Simulation summary

r2SCAN gives the Mg_{Zr} defect in ZrS (space group P4/nmm) (1 in every 16 substituted) a density of states within about 0.4 eV of the Fermi level of 0.515 states/eV per atom. r2SCAN gives VHf3S4Se4 (space group Pm) a density of states within about 0.4 eV of the Fermi level of 0.288 states/eV per atom and a spin polarisation near the Fermi level of 68.46 %. r2SCAN+SOC gives Zn substituting for Au (site 2 of 5) in PtAu15 (space group P-6m2) (6.67% Zn) a density of states within about 0.4 eV of the Fermi level of 0.318 states/eV per atom. HSE06 predicts that Au substituting for Ge in Ti5Ge3 (space group P63/mcm) (1 in 12) has a density of states within about 0.4 eV of the Fermi level of 0.441 states/eV per atom. r2SCAN predicts that the v_{Zr}^{×} defect in C15 Fe2Zr (24-atom simulation cell) has a density of states within about 0.4 eV of the Fermi level of 0.639 states/eV per atom, a spin polarisation near the Fermi level of -31.51 %, a net spin moment of the cell of 27.58 μB and a largest spin moment on one atom of 2.510 μB. HSE06 predicts that Cu substituting for Sn in NiAs-type PtSn (space group P63/mmc) (1 in 16) has a density of states within about 0.4 eV of the Fermi level of 0.305 states/eV per atom. SOGGA predicts that CuTiGe (space group P63mc) has a density of states within about 0.4 eV of the Fermi level of 0.526 states/eV per atom. PBEsol predicts that the v_{Pd}^{×} defect in Ag2PdSc3 (space group P4/mmm) (24-atom simulation cell) has a density of states within about 0.4 eV of the Fermi level of 0.973 states/eV per atom.